Calculated properties

crystal & case & method & remark & result \\
\hline
clean TiN(100) & reaction [CH3S]* + Ru(EtCp)2 → EtCp* + [CH3S]Ru(EtCp) (Ru(EtCp)2 = bis(ethylcyclopentadienyl)ruthenium) at a full inhibitor layer of methanethiol (bound by MeSH → CH3S* + ½ H2; 6.2 per nm²), less one molecule per cell,, 1.78 nm² cell, gas at 10 Pa & transition-state theory on optB88-vdW//r2SCAN+rVV10 & not checked against measurements; no saddle was found; the products lie above the transition state; with estimated vibrations & log₁₀ of the net reaction rate per surface site (s⁻¹) at 150 °C, side reactions ignored -40.9; log₁₀ of the net reaction rate per surface site (s⁻¹) at 250 °C, side reactions ignored -32.5; log₁₀ of the net reaction rate per surface site (s⁻¹) at 350 °C, side reactions ignored -26.8 \\
amorphous SiO$_{2}$ surface with an OH density of 4.1 nm⁻² & reaction C4H10O3P* + H* → BuPO3H2 at a full inhibitor layer of butylphosphonic acid (bound by BuPO3H2 + OH* → PC4H10O3* + H2O; 3.4 per nm²), 1.45 nm² cell & transition-state theory on optB88-vdW//r2SCAN+rVV10 & r2SCAN+rVV10 missed its lab check on layers' densities and losses; one patch of a glass that a learned potential made; other bonds change too; the loss may only thin the layer; the slab has a lower form & log₁₀ of the net reaction rate per surface site (s⁻¹) at 150 °C, side reactions ignored -23.4; log₁₀ of the net reaction rate per surface site (s⁻¹) at 250 °C, side reactions ignored -14.9; log₁₀ of the net reaction rate per surface site (s⁻¹) at 350 °C, side reactions ignored -9.1; log₁₀ of the net reaction rate per surface site (s⁻¹) at 450 °C, side reactions ignored -5.0 \\
bare Ru(0001) slab & reaction [C2H5S]* + HfCp(NMe2)3 → NMe2* + [C2H5S]Hf(C5H5)(NMe2)2 (HfCp(NMe2)3 = (cyclopentadienyl)tris(dimethylamido)hafnium) at a full inhibitor layer of ethanethiol (bound by EtSH → C2H5S* + ½ H2; 6.3 per nm²), less one molecule per cell,, 1.57 nm² cell, gas at 10 Pa & transition-state theory on rev-vdW-DF2//r2SCAN+rVV10 & not checked against measurements; from a constrained structure, not a true saddle; the final products' energy is unknown; with estimated vibrations & log₁₀ of the net reaction rate per surface site (s⁻¹) at 150 °C, side reactions ignored -53.9; log₁₀ of the net reaction rate per surface site (s⁻¹) at 250 °C, side reactions ignored -45.0; log₁₀ of the net reaction rate per surface site (s⁻¹) at 350 °C, side reactions ignored -38.8 \\
amorphous HfO$_{2}$ surface with an OH density of 6.7 nm⁻² & reaction HfCp2Cl2 → HfC10H10Cl* + Cl* (HfCp2Cl2 = dichlorobis(cyclopentadienyl)hafnium), 1.19 nm² cell, gas at 10 Pa & transition-state theory on HSE06-D3(BJ)//r2SCAN+rVV10 & r2SCAN+rVV10 missed its lab check on sticking probabilities; one patch of a glass that a learned potential made; the product can fall back, so it assumes a further step that takes 1 s; the saddle covers only part of the step; with estimated vibrations & log₁₀ of the net reaction rate per surface site (s⁻¹) at 150 °C, side reactions ignored -4.4; log₁₀ of the net reaction rate per surface site (s⁻¹) at 250 °C, side reactions ignored -2.5; log₁₀ of the net reaction rate per surface site (s⁻¹) at 350 °C, side reactions ignored -3.1; log₁₀ of the net reaction rate per surface site (s⁻¹) at 450 °C, side reactions ignored -4.6 \\
amorphous Si$_{3}$N$_{4}$ surface with 4.3 NH$_{2}$ nm⁻² and 4.3 NH nm⁻² & reaction N-H* + SiMe3(NEt2) → N-SiMe3* + HNEt2 (SiMe3(NEt2) = (diethylamino)trimethylsilane), 1.16 nm² cell, gas at 10 Pa & transition-state theory on ωB97M-V//r2SCAN+rVV10 & r2SCAN+rVV10 missed its lab check on sticking probabilities; its edge-sharing tetrahedra may be unusually reactive; one patch of a glass that a learned potential made; the slab has a lower form & log₁₀ of the net reaction rate per surface site (s⁻¹) at 150 °C, side reactions ignored -12.0; log₁₀ of the net reaction rate per surface site (s⁻¹) at 250 °C, side reactions ignored -10.4; log₁₀ of the net reaction rate per surface site (s⁻¹) at 350 °C, side reactions ignored -9.2; log₁₀ of the net reaction rate per surface site (s⁻¹) at 450 °C, side reactions ignored -8.4 \\
amorphous Al2O3 with 7.2 OH per nm² & reaction CHO2* + H2 → HCOOH + H* at a full inhibitor layer of HCOOH (bound by HCOOH + OH* → CHO2* + H2O; 4.5 per nm²), 1.11 nm² cell, gas at 10 Pa & transition-state theory on HSE06-D3(BJ)//r2SCAN+rVV10 & r2SCAN+rVV10 missed its lab check on layers' densities and losses; one patch of a glass that a learned potential made; the loss may only thin the layer; the slab has a lower form & log₁₀ of the net reaction rate per surface site (s⁻¹) at 150 °C, side reactions ignored -17.4; log₁₀ of the net reaction rate per surface site (s⁻¹) at 250 °C, side reactions ignored -12.6; log₁₀ of the net reaction rate per surface site (s⁻¹) at 350 °C, side reactions ignored -9.4; log₁₀ of the net reaction rate per surface site (s⁻¹) at 450 °C, side reactions ignored -7.2 \\
bare Mo(110) & reaction [C4H9O3P]H* + MoCl5 → [C4H9O3P]MoCl4* + HCl at a full inhibitor layer of butylphosphonic acid (bound by BuPO3H2 → PC4H10O3* + ½ H2; 5.9 per nm²), 1.54 nm² cell, gas at 10 Pa & transition-state theory on rev-vdW-DF2//r2SCAN+rVV10 & not checked against measurements; each molecule is taken to wait as the bound ion; from a constrained structure, not a true saddle; the adsorbed precursor is ionized, so this holds only at about one per cell; the final products' energy is unknown; with estimated vibrations & log₁₀ of the net reaction rate per surface site (s⁻¹) at 250 °C, side reactions ignored -37.9; log₁₀ of the net reaction rate per surface site (s⁻¹) at 400 °C, side reactions ignored -29.7; log₁₀ of the net reaction rate per surface site (s⁻¹) at 550 °C, side reactions ignored -24.4 \\
hydroxylated m-ZrO$_{2}$(-111) slab carrying 4.5 bridging OH per nm² & reaction C5H7O2* + H2O → Hacac + OH* at a full inhibitor layer of acetylacetone (enol) (bound by Hacac + OH* → C5H7O2* + H2O; 3.0 per nm²), 1.33 nm² cell, gas at 10 Pa & transition-state theory on HSE06-D3(BJ)//r2SCAN+rVV10 & r2SCAN+rVV10 missed its lab check on layers' densities and losses; an upper limit; the loss may only thin the layer & log₁₀ of the net reaction rate per surface site (s⁻¹) at 150 °C, side reactions ignored -10.5; log₁₀ of the net reaction rate per surface site (s⁻¹) at 250 °C, side reactions ignored -8.5; log₁₀ of the net reaction rate per surface site (s⁻¹) at 350 °C, side reactions ignored -7.1; log₁₀ of the net reaction rate per surface site (s⁻¹) at 450 °C, side reactions ignored -6.0 \\
bare Cu(111) slab & reaction Hf(NMe2)4 → Hf(NMe2)3* + NMe2* (Hf(NMe2)4 = tetrakis(dimethylamido)hafnium) at a full inhibitor layer of ethanol (bound by EtOH → C2H5O* + ½ H2; 4.7 per nm²), less one molecule per cell,, 1.48 nm² cell, gas at 10 Pa & transition-state theory on optB88-vdW//r2SCAN+rVV10 & not checked against measurements; a product has no bond to the surface, and might desorb; an unconfirmed saddle; includes a rearrangement of the surface; the inhibitors move aside, over an unknown barrier; the product can fall back, so it assumes a further step that takes 1 s; with estimated vibrations & log₁₀ of the net reaction rate per surface site (s⁻¹) at 150 °C, side reactions ignored -5.9; log₁₀ of the net reaction rate per surface site (s⁻¹) at 250 °C, side reactions ignored -7.1; log₁₀ of the net reaction rate per surface site (s⁻¹) at 350 °C, side reactions ignored -8.9 \\
bare W(110) slab & reaction HfI4 → HfI3* + I* at a full inhibitor layer of butylphosphonic acid (bound by BuPO3H2 → PC4H10O3* + ½ H2; 5.4 per nm²), 1.48 nm² cell, gas at 10 Pa & transition-state theory on r2SCAN+rVV10 & not checked against measurements; from a constrained structure, not a true saddle; the final products' energy is unknown; with estimated vibrations & log₁₀ of the net reaction rate per surface site (s⁻¹) at 150 °C, side reactions ignored -91.1; log₁₀ of the net reaction rate per surface site (s⁻¹) at 250 °C, side reactions ignored -74.1; log₁₀ of the net reaction rate per surface site (s⁻¹) at 350 °C, side reactions ignored -62.5 \\
bare Pt(111) slab & reaction [C4H9S]* + Hf(NMe2)4 → NMe2* + [C4H9S]Hf(NMe2)3 (Hf(NMe2)4 = tetrakis(dimethylamido)hafnium) at a full inhibitor layer of butanethiol (bound by BuSH → C4H9S* + ½ H2; 5.4 per nm²), less one molecule per cell,, 1.67 nm² cell, gas at 10 Pa & transition-state theory on optB88-vdW//r2SCAN+rVV10 & not checked against measurements; a surface atom is drawn up, over an unknown barrier; from a constrained structure, not a true saddle; the final products' energy is unknown; with estimated vibrations & log₁₀ of the net reaction rate per surface site (s⁻¹) at 150 °C, side reactions ignored -27.4; log₁₀ of the net reaction rate per surface site (s⁻¹) at 250 °C, side reactions ignored -23.3; log₁₀ of the net reaction rate per surface site (s⁻¹) at 350 °C, side reactions ignored -20.5 \\
amorphous TiO$_{2}$ surface with an OH density of 4.1 nm⁻² & reaction O-H* + Hf(MeCp)2Me(OMe) → O-Hf(MeCp)2Me* + MeOH (Hf(MeCp)2Me(OMe) = methoxo(methyl)bis(methylcyclopentadienyl)hafnium), 1.46 nm² cell, gas at 10 Pa & transition-state theory on rev-vdW-DF2//r2SCAN+rVV10 & this method missed its lab check on sticking probabilities; one patch of a glass that a learned potential made; with estimated vibrations & log₁₀ of the net reaction rate per surface site (s⁻¹) at 150 °C, side reactions ignored 4.1; log₁₀ of the net reaction rate per surface site (s⁻¹) at 250 °C, side reactions ignored 4.0; log₁₀ of the net reaction rate per surface site (s⁻¹) at 350 °C, side reactions ignored 3.4; log₁₀ of the net reaction rate per surface site (s⁻¹) at 450 °C, side reactions ignored 2.5 \\